Al2Cu2Pd2TiZr (P-4m2), under uniaxial strain of +1.5% in the [001] direction; r2SCAN meta-GGA; calculated energy gap: 0.00 eV